DFT results

An O atom (bonded to 2 Ga and 1 Zn; 1.83 Å from the defect) at interstitial H (charge +1; as a hydroxyl; nearest metals In at 2.6 Å, Zn at 2.6 Å, Ga at 2.7 Å, In at 2.8 Å and Zn at 2.8 Å) in amorphous InGaZnO4 of low density (5.24 g/cm³) was studied in LAK on r2SCAN geometries (remark: such values missed their lab check; a learned potential made the glass), where its C_Q(¹⁷O) equals 3.24 MHz.
Within HSE06 on r2SCAN geometries, a Ga atom (neighbours O at 1.83, 1.83 and 1.88 Å; H at 1.56 Å; nearest metal Zn at 2.88 Å; 1.56 Å from the defect) at an O vacancy holding one H (charge 0; as H on metal; the missing O was bonded to 2 Ga and 1 Zn; nearest metals Ga at 1.7 Å, Zn at 1.9 Å, Ga at 1.9 Å, Ga at 2.9 Å and Zn at 3.5 Å) in non-crystalline In–Ga–Zn oxide with [In]:[Ga]:[Zn] = 1:3:2 (remark: not checked against measurements; a learned potential made the glass; this method's Ga and In couplings were 30 to 70% too small in two measured radicals; the isotropic part lacks core polarization; this form is never the stable one in HSE06) is found to have an isotropic ⁶⁹Ga hyperfine interaction A_iso of 491 MHz, a ⁶⁹Ga principal hyperfine coupling (smallest in magnitude) of 471 MHz, an intermediate-magnitude ⁶⁹Ga A-tensor principal component of 472 MHz and a largest-magnitude ⁶⁹Ga A-tensor principal component of 529 MHz.
An In atom (with a share of the trapped electrons; neighbours O at 2.18, 2.25 and 2.27 Å; nearest metal Zn at 2.56 Å; 3.16 Å from the defect) at an O vacancy holding one H (charge -1; as H on metal; the missing O was bonded to 2 In and 2 Zn; nearest metals Zn at 1.9 Å, In at 2.1 Å, In at 2.1 Å, Zn at 2.5 Å and In at 3.2 Å) in non-crystalline In–Ga–Zn oxide with [In]:[Ga]:[Zn] = 5:1:6 was studied in DFT-r2SCAN (remark: a learned potential made the glass; it may ionize in a larger cell; metals trap two of the electrons, and in HSE06 such forms are almost never as stable as charge +1), where its defect-induced increase in the s-electron population of the atom's sphere equals 0.26.
Within r2SCAN+rVV10, a C atom (in a molecule with no bond to the surface; bonded to 2 H and 2 C) of intact adsorbed (3-aminopropyl)triethoxysilane on α-cristobalite SiO2(101) with 4.9 single silanols per nm² (coverage 0.61 per nm²) is found to have a smallest bond length d(C–H) of 1.09 Å, a largest bonded C–H distance of 1.10 Å, a shortest C–C bond length of 1.52 Å, a C-C bond length (max) of 1.54 Å and a height relative to the topmost heavy atom of the surface before adsorption of 3.2 Å.
Within ωB97M-V//ωB97X-D3(BJ), the gas-phase ligand-exchange reaction Pt(CH2CHCH2)2 + SiH2Cl2 → Pt(CH2CHCH2)Cl + SiH2ClCH2CHCH2 (remark: not checked against measurements) is found to have a ΔH_rxn at 298 K of 67.5 kJ mol⁻¹, a reaction Gibbs free energy (T = 100 °C, p = 1 bar) of 52.6 kJ mol⁻¹, a reaction Gibbs free energy (T = 200 °C, p = 1 bar) of 49.7 kJ mol⁻¹, a reaction Gibbs free energy (T = 300 °C, p = 1 bar) of 47.0 kJ mol⁻¹ and a reaction Gibbs free energy (T = 400 °C, p = 1 bar) of 44.6 kJ mol⁻¹.
Within CCSD(T)//PBE0-D3(BJ), the gas-phase reaction SbH2(OMe) → SbH3 + HCHO (remark: not checked against measurements) is found to have an enthalpy of reaction at 298 K of 83.1 kJ mol⁻¹.
AlH–N(CH3)3 bond cleavage in adsorbed AlH(N(CH3)3), leaving AlH* and N(CH3)3*, on the Al/Rh-terminated (110) surface of RhAl was studied in harmonic transition-state theory on r2SCAN+rVV10//rev-vdW-DF2 (remark: the same calculation in rev-vdW-DF2 missed its lab check on barriers; further bonds break past the saddle), where its 200 °C forward rate constant, log10(k/s⁻¹) equals -0.4, its 300 °C forward rate constant, log10(k/s⁻¹) equals 2.2, its 400 °C forward rate constant, log10(k/s⁻¹) equals 4.0 and its log10 of the reverse rate constant in s⁻¹ at 300 °C, per site at unit coverages equals 6.1.
O_i in a-In-Ga-O (In:Ga = 1:2) (peroxo site, q = 0 geometry: d(O–Ga) = 1.95 Å, d(O–In) = 2.18 Å, d(O′–In) = 2.14 and 2.15 Å, E_F = E_C, vs. ½O2) was studied in DD-PBE0 (remark: a learned potential made the glass; not checked against measurements, and a related check on crystals missed; one site in one model; includes a lasting rearrangement of the glass), where its formation energy at charge -2 equals -2.22 eV.